H interstitial in 2:1:1 (In:Ga:Zn) amorphous In-Ga-Zn oxide, number of atoms: 171, sample index: 3
functional: DD-PBE0 + transition-state theory with r²SCAN prefactors
remark: a learned potential made the glass; the activation energy is too high, to judge by measurements
log10 of the defect's diffusivity in cm²/s (charge +1, at 100 °C): -18.2
log10 of the defect's diffusivity in cm²/s (charge +1, at 200 °C): -14.4
log10 of the defect's diffusivity in cm²/s (charge +1, at 300 °C): -12.0
log10 of the defect's diffusivity in cm²/s (charge +1, at 400 °C): -10.3

H interstitial in 1:2:1 (In:Ga:Zn) amorphous In-Ga-Zn oxide, average over samples
functional: DD-PBE0 + transition-state theory with r²SCAN prefactors
remark: a learned potential made the glass; the activation energy is too high, to judge by measurements
log10 of the defect's diffusivity in cm²/s (charge +1, at 100 °C): -17.9
log10 of the defect's diffusivity in cm²/s (charge +1, at 200 °C): -14.5
log10 of the defect's diffusivity in cm²/s (charge +1, at 300 °C): -12.2
log10 of the defect's diffusivity in cm²/s (charge +1, at 400 °C): -10.7

vacant O site in amorphous In–Ga–Zn oxide (In:Ga:Zn = 4:1:1), number of atoms: 174, sample index: 5
functional: HISS + transition-state theory with r²SCAN prefactors
remark: a learned potential made the glass; not checked against measurements; a lower path may be missing
log10 of the defect's diffusivity in cm²/s (charge +2, at 100 °C): -20.9
log10 of the defect's diffusivity in cm²/s (charge +2, at 200 °C): -17.0
log10 of the defect's diffusivity in cm²/s (charge +2, at 300 °C): -14.4
log10 of the defect's diffusivity in cm²/s (charge +2, at 400 °C): -12.6